Computed values

1. amorphous In57Ga43 oxide: r2SCAN+rVV10 (remark: a learned potential made the glass) Cahill-Pohl minimum thermal conductivity at 300 K 0.94 W/(m K), Cahill-Pohl minimum thermal conductivity at high temperature 1.1 W/(m K), longitudinal speed of sound 5.15 km/s, transverse speed of sound 2.63 km/s
2. glassy 63HfO2·37SiO2: r2SCAN+rVV10 (remark: a learned potential made the glass) Cahill-Pohl minimum thermal conductivity at 300 K 0.89 W/(m K), Cahill-Pohl minimum thermal conductivity at high temperature 0.98 W/(m K), longitudinal speed of sound 4.62 km/s, transverse speed of sound 2.54 km/s
3. glassy 34.2Ta2O5·34.9SiO2·30.9TiO2: r2SCAN+rVV10 (remark: a learned potential made the glass) Cahill-Pohl minimum thermal conductivity at 300 K 0.84 W/(m K), Cahill-Pohl minimum thermal conductivity at high temperature 0.91 W/(m K), longitudinal speed of sound 4.41 km/s, transverse speed of sound 2.45 km/s
4. glassy 73.9In2O3·13.9SiO2·12.2MgO: r2SCAN+rVV10 (remark: a learned potential made the glass) Cahill-Pohl minimum thermal conductivity at 300 K 0.90 W/(m K), Cahill-Pohl minimum thermal conductivity at high temperature 1.0 W/(m K), longitudinal speed of sound 5.01 km/s, transverse speed of sound 2.56 km/s
5. amorphous Si54Mg46 oxynitride with 38% N: r2SCAN+rVV10 (remark: a learned potential made the glass) Cahill-Pohl minimum thermal conductivity at 300 K 1.4 W/(m K), Cahill-Pohl minimum thermal conductivity at high temperature 1.8 W/(m K), longitudinal speed of sound 7.92 km/s, transverse speed of sound 4.41 km/s
6. glassy Ge30As34Te36: r2SCAN+rVV10 (remark: a learned potential made the glass; its conductivities tend to be high) Cahill-Pohl minimum thermal conductivity at 300 K 0.31 W/(m K), Cahill-Pohl minimum thermal conductivity at high temperature 0.32 W/(m K), longitudinal speed of sound 2.59 km/s, transverse speed of sound 1.44 km/s
7. glassy 55ZrO2·25TiO2·20HfO2: r2SCAN+rVV10 (remark: a learned potential made the glass) Cahill-Pohl minimum thermal conductivity at 300 K 1.1 W/(m K), Cahill-Pohl minimum thermal conductivity at high temperature 1.2 W/(m K), longitudinal speed of sound 5.77 km/s, transverse speed of sound 2.95 km/s
8. amorphous Si41Mg31Al28 oxide: r2SCAN+rVV10 (remark: a learned potential made the glass) Cahill-Pohl minimum thermal conductivity at 300 K 1.2 W/(m K), Cahill-Pohl minimum thermal conductivity at high temperature 1.5 W/(m K), longitudinal speed of sound 6.81 km/s, transverse speed of sound 3.83 km/s